NiBr₂ (nickel bromide) [P-3m1] by LAK → net moment 0.67 μB per atom
PdNiSi2 [Pmn21] by PBE → density of states within about 0.2 eV of the Fermi level 0.266 states/eV per atom
MgSnP₂ (magnesium tin phosphide) [R3m] by LDA → volume 24.3 Å³ per atom
YSc₂InN₄ (yttrium scandium indium nitride) [Pmm2] by PBEsol → lattice constant a 3.270 Å, lattice constant b 4.628 Å, lattice constant c 6.525 Å, density 5.880 g/cm³, mean distance to the nearest neighbour 2.260 Å, shortest distance from Y to its first shell of neighbours 2.318 Å
In2CO [P-6m2] by PW91 → density of states within about 0.2 eV of the Fermi level 0.127 states/eV per atom
Ge1 Pt4 Si3 [R3m] by MACE-MPA-0 (machine-learned potential) → volume 15.3 Å³ per atom
Cd4 Se3 Te1 [P3m1] by LDA (remark: without LO-TO splitting) → top optical phonon 201 cm⁻¹
KVAl₁₀O₁₇ (potassium vanadium aluminum oxide) [Cm] by PBE+U → net moment 0.07 μB per atom
Mo3 S6 Se2 Ta1 [Pm], +2% biaxial strain in the (001) plane, other dimensions held by PBE+D3(BJ) → mean distance to the nearest neighbour 2.446 Å, shortest distance from Ta to its first shell of neighbours 2.445 Å, longest distance from Ta to its first shell of neighbours 2.578 Å
BC8 C, +2.4% biaxial strain in the (110) plane, other dimensions held by PBE0@PBE → calculated smallest direct gap 4.364 eV [measured: unstrained C (diamond, Fd-3m): smallest direct gap 7.3 eV (298 K)]
Al3 Cd1 Ga1 O8 Zn1 [R3m], -0.75% biaxial strain in the (0001) plane by PBEsol (remark: without LO-TO splitting) → top optical phonon 798 cm⁻¹
As1 Bi4 I1 O4 [C2/m], +0.75% uniaxial strain along [100] by PBEsol → volume 19.7 Å³ per atom